Computed values

crystal & symmetry & method & remark & result \\
\hline
CsRbSiTe3 & C2/m & r²SCAN+rVV10 & - & area-weighted mean surface energy from the Wulff construction 0.20 J m⁻²; fraction of the Wulff shape covered by the predominant {hkl} family 43 %; equilibrium morphology flatness 1.22; degree of elongation of the equilibrium particle shape 1.21; Wulff shape sphericity Ψ 0.90; 5 nm particle formation energy -0.749 eV atom⁻¹ \\
Sr4MnO6 & R-3c & PBEsol & - & area-weighted mean surface energy from the Wulff construction 0.97 J m⁻²; fraction of the Wulff shape covered by the predominant {hkl} family 43 %; equilibrium morphology flatness 1; degree of elongation of the equilibrium particle shape 1.27; Wulff shape sphericity Ψ 0.94; 5 nm particle formation energy -2.509 eV atom⁻¹ \\
RbNaIn2Te4 & P4/mcc & r²SCAN+rVV10 & - & area-weighted mean surface energy from the Wulff construction 0.33 J m⁻²; fraction of the Wulff shape covered by the predominant {hkl} family 37 %; equilibrium morphology flatness 1; degree of elongation of the equilibrium particle shape 1.95; Wulff shape sphericity Ψ 0.90; 5 nm particle formation energy -0.717 eV atom⁻¹ \\
corundum-type V2O3 & R-3c & r2SCAN & - & area-weighted mean surface energy from the Wulff construction 1.48 J m⁻²; fraction of the Wulff shape covered by the predominant {hkl} family 40 %; equilibrium morphology flatness 1; degree of elongation of the equilibrium particle shape 1.02; Wulff shape sphericity Ψ 0.95; 5 nm particle formation energy -2.537 eV atom⁻¹ \\
LaSb3O9 & P21/m & r2SCAN & - & area-weighted mean surface energy from the Wulff construction 1.26 J m⁻²; fraction of the Wulff shape covered by the predominant {hkl} family 29 %; equilibrium morphology flatness 1.33; degree of elongation of the equilibrium particle shape 1.01; Wulff shape sphericity Ψ 0.90; 5 nm particle formation energy -1.838 eV atom⁻¹ \\
Hf2C & R-3m & r²SCAN+D4 & - & area-weighted mean surface energy from the Wulff construction 2.15 J m⁻²; equilibrium morphology flatness 1.27; degree of elongation of the equilibrium particle shape 1; 5 nm particle formation energy -0.446 eV atom⁻¹ \\
La5Th3Ti4N14 & P4mm & r2SCAN & - & area-weighted mean surface energy from the Wulff construction 1.07 J m⁻²; fraction of the Wulff shape covered by the predominant {hkl} family 44 %; equilibrium morphology flatness 1.72; degree of elongation of the equilibrium particle shape 1; Wulff shape sphericity Ψ 0.85; 5 nm particle formation energy -1.637 eV atom⁻¹ \\
magnesium metavanadate (MgV2O6) & C2/c & r²SCAN+U & - & area-weighted mean surface energy from the Wulff construction 0.45 J m⁻²; fraction of the Wulff shape covered by the predominant {hkl} family 68 %; equilibrium morphology flatness 1.15; degree of elongation of the equilibrium particle shape 1.46; Wulff shape sphericity Ψ 0.81; 5 nm particle formation energy -2.493 eV atom⁻¹ \\
RbAlTe2 & I4/mcm & r²SCAN+rVV10 & - & area-weighted mean surface energy from the Wulff construction 0.34 J m⁻²; fraction of the Wulff shape covered by the predominant {hkl} family 35 %; equilibrium morphology flatness 1; degree of elongation of the equilibrium particle shape 1.63; Wulff shape sphericity Ψ 0.93; 5 nm particle formation energy -0.872 eV atom⁻¹ \\
Ba3O(TeO3)2 & P-1 & r2SCAN & - & area-weighted mean surface energy from the Wulff construction 0.22 J m⁻²; fraction of the Wulff shape covered by the predominant {hkl} family 43 %; equilibrium morphology flatness 1.61; degree of elongation of the equilibrium particle shape 1.33; Wulff shape sphericity Ψ 0.78; 5 nm particle formation energy -2.144 eV atom⁻¹ \\
Li2SO4 & Fd-3m & r2SCAN & with most of the surface rearranged & area-weighted mean surface energy from the Wulff construction 0.29 J m⁻²; fraction of the Wulff shape covered by the predominant {hkl} family 90 %; equilibrium morphology flatness 1; degree of elongation of the equilibrium particle shape 1; Wulff shape sphericity Ψ 0.95; 5 nm particle formation energy -1.926 eV atom⁻¹ \\
Sc3Ge2Te & Pmmn & r²SCAN+rVV10 & - & area-weighted mean surface energy from the Wulff construction 0.56 J m⁻²; fraction of the Wulff shape covered by the predominant {hkl} family 59 %; equilibrium morphology flatness 3.27; degree of elongation of the equilibrium particle shape 1.04; Wulff shape sphericity Ψ 0.71; 5 nm particle formation energy -0.938 eV atom⁻¹ \\